Calculated properties

r2SCAN meta-GGA gives Ru3 Y4 in I-43m a number of 4d electrons per yttrium atom in filled states of 2.0, an occupied Y 4d band centre relative to E_F of -1.91 eV, a number of 4d electrons per ruthenium atom in filled states of 7.6 and an occupied Ru 4d band centre relative to E_F of -1.69 eV.
r2SCAN meta-GGA predicts that Mg4 Pt2 Y5 in Pbam has a number of 4d electrons per yttrium atom in filled states of 2.3, an occupied Y 4d band centre relative to E_F of -1.67 eV, a number of 5d electrons per platinum atom in filled states of 9.0 and an occupied Pt 5d band centre relative to E_F of -3.60 eV.
r2SCAN meta-GGA gives In1 Sc2 Ti1 in Cmcm a number of 3d electrons per scandium atom in filled states of 1.8, an occupied Sc 3d band centre relative to E_F of -1.20 eV, a number of 3d electrons per titanium atom in filled states of 2.9, an occupied Ti 3d band centre relative to E_F of -0.83 eV, a number of 5s electrons per indium atom in filled states of 1.3 and an occupied In 5s band centre relative to E_F of -5.86 eV.
r2SCAN meta-GGA predicts that Al1 Mn2 Mo1 in Fm-3m has a number of 3d electrons per manganese atom in filled states of 5.7, an occupied Mn 3d band centre relative to E_F of -2.90 eV, a number of 4d electrons per molybdenum atom in filled states of 5.4, an occupied Mo 4d band centre relative to E_F of -2.79 eV, a number of 3p electrons per aluminum atom in filled states of 2.7 and an occupied Al 3p band centre relative to E_F of -3.34 eV.
r2SCAN meta-GGA predicts that U3Fe2Si7 in Cmmm has a number of 6d electrons per uranium atom in filled states of 3.1, an occupied U 6d band centre relative to E_F of -3.64 eV, a number of 5f electrons per uranium atom in filled states of 2.9, an occupied U 5f band centre relative to E_F of -0.85 eV, a number of 3d electrons per iron atom in filled states of 7.1 and an occupied Fe 3d band centre relative to E_F of -2.01 eV.
r2SCAN meta-GGA predicts that MAX-phase niobium germanium carbide has a number of 4d electrons per niobium atom in filled states of 4.1, an occupied Nb 4d band centre relative to E_F of -3.37 eV, a number of 4s electrons per germanium atom in filled states of 1.3, an occupied Ge 4s band centre relative to E_F of -9.02 eV, a number of 4p electrons per germanium atom in filled states of 2.8 and an occupied Ge 4p band centre relative to E_F of -3.20 eV.
r2SCAN+rVV10 gives RbCdSnBr5 in C2/c a number of 4p electrons per rubidium atom in filled states of 6.0, a band center ε_4p − E_VBM of occupied Rb states of -10.37 eV, a number of 4d electrons per cadmium atom in filled states of 10, a band center ε_4d − E_VBM of occupied Cd states of -8.35 eV, a number of 5s electrons per tin atom in filled states of 2.0 and a band center ε_5s − E_VBM of occupied Sn states of -5.09 eV.
r2SCAN+rVV10 gives As1 Cd1 P1 Sn1 in I2_12_12_1 a number of 4d electrons per cadmium atom in filled states of 10, a band center ε_4d − E_VBM of occupied Cd states of -8.46 eV, a number of 5s electrons per tin atom in filled states of 1.3, a band center ε_5s − E_VBM of occupied Sn states of -8.24 eV, a number of 5p electrons per tin atom in filled states of 2.2 and a number of 4s electrons per arsenic atom in filled states of 1.7.